Computed values

Q: What does PBE give for Pt$_8$GeSi$_7$ (Pm, no. 6)?
A: The density of states within about 0.4 eV of the Fermi level is 0.250 states/eV per atom.

Task: estimate the RPBE result for a (110) film of VPtSi (about 8 Å thick (on the ordered crystal's own axes), with Pb for the outermost Si).
Answer: ionization potential 4.23 eV

Task: estimate the WC result for Mo$_2$W$_3$Si$_{10}$(010) surface (Fmmm, no. 69) (7.8 Å film).
Answer: surface energy 2.70 J/m²

Q: What does MACE-MPA-0+D3(BJ) (machine-learned potential) give for BaCaSn2O6 (I-42m)?
A: The energy of formation is -2.45 eV per atom.

Task: estimate the PBE result for AlCuNCl(11$\bar{2}$0) surface (P3m1, no. 156) (6.5 Å film).
Answer: mean distance to the nearest neighbour 1.958 Å, distance between the film's outermost nuclei 6.388 Å and shortest distance between two atoms 1.777 Å

Q: What does HSEsol give for a sheet of Sn4Pb3GeSe8 (remark: doubtful)?
A: The ionization potential is 4.56 eV.

Q: What does r2SCAN+rVV10 give for Ti substituting for Ta in Li2TaNbO6 (R3) (1 in 4) (remark: doubtful)?
A: The net spin moment of the cell is 1 μB.

Task: estimate the optB88-vdW result for a neutral Al vacancy (V$_{\mathrm{Al}}$) in AlTh$_2$H$_4$ (I4/mcm, no. 140) (42-atom cell).
Answer: density of states within about 0.4 eV of the Fermi level 0.375 states/eV per atom

Q: What does PBE give for a (10$\bar{1}$0)-oriented film of chromium(II) telluride (about 10 Å thick, with Se for the outermost Te)?
A: The work function is 4.52 eV.

Task: estimate the PBE+D3(BJ) result for a 2D sheet of PtSnS$_2$Se$_2$ (P2/m, no. 10) (1 layer).
Answer: mean distance to the nearest neighbour 2.473 Å, height between the outermost atoms 2.903 Å, lattice constant a 3.687 Å and lattice constant b 6.371 Å

Task: estimate the PBEsol result for a sheet of GeTiO3 (R-3) (1 layer).
Answer: electron affinity 3.90 eV

Q: What does MACE-MPA-0 (machine-learned potential) give for a neutral interstitial Cu atom (Cu$_{\mathrm{i}}$) in rock-salt calcium monotelluride (Fm$\bar{3}$m, no. 225) (32-atom cell, Te-rich)?
A: The defect formation energy is 1.12 eV.

Q: What does r2SCAN give for Co$_3$Ge$_2$S$_2$ (R$\bar{3}$m, no. 166)?
A: The calculated band gap is 0.00 eV.

Q: What does rev-vdW-DF2 give for Al$_2$InTlBr$_8$ (P$\bar{1}$, no. 2)?
A: The volume is 29.7 Å³ per atom.

Q: What does r2SCAN give for MgZn2-type Re$_2$Zr(10$\bar{1}$0) surface (4.6 Å film)?
A: The work function is 3.93 eV.

Task: estimate the LDA result for InAlSc$_6$Y$_2$N$_{10}$ (Pm, no. 6).
Answer: volume 11.4 Å³ per atom

Q: What does PBEsol give for MgBe$_2$Pb$_2$S$_5$(100) surface (C2/m, no. 12) (12.9 Å film)?
A: The electron affinity is 4.63 eV.

Q: What does rev-vdW-DF2 give for a Bi substitutional on Mo (Bi$_{\mathrm{Mo}}$) in MoTaSe$_4$ (P$\bar{6}$m2, no. 187) (1 in 4)?
A: The lattice constant a is 3.481 Å, the lattice constant c is 12.76 Å, the mean distance from the doped site to its 6 nearest neighbours is 2.793 Å and the change in volume per atom is 4.817 %.

Task: estimate the PBE result for a (001) film of Au (about 12 Å thick, with Nb for the outermost Au).
Answer: work function 4.52 eV

Q: What does PBEsol give for a (110) film of WSi2 (about 11 Å thick, with Nb for the outermost W)?
A: The mean distance to the nearest neighbour is 2.579 Å, the height between the outermost atoms is 9.151 Å and the distance from a replaced site to the nearest atom of the rest of the film is 2.604 Å.

Task: estimate the PBEsol result for a (010) film of TiVS2 (about 12 Å thick (on the ordered crystal's own axes), with Zr for the outermost Ti).
Answer: work function 3.24 eV

Task: estimate the PBE result for GaInN$_2$ (Pmn2$_1$, no. 31).
Answer: lattice constant a 3.385 Å, lattice constant b 5.943 Å, lattice constant c 5.477 Å, density 6.407 g/cm³, mean distance to the nearest neighbour 2.013 Å and mean distance from In to its 4 nearest neighbours 2.161 Å

Q: What does PW91 give for GaInPAs(010) surface (Cm, no. 8) (10.3 Å film)?
A: The ionization potential is 5.00 eV.

Task: estimate the r2SCAN result for a Ge substitutional on N (Ge$_{\mathrm{N}}$) in Al$_3$NP$_2$ (P3m1, no. 156) (1 in 4).
Answer: net spin moment of the cell 1.001 μB and largest spin moment on one atom 0.252 μB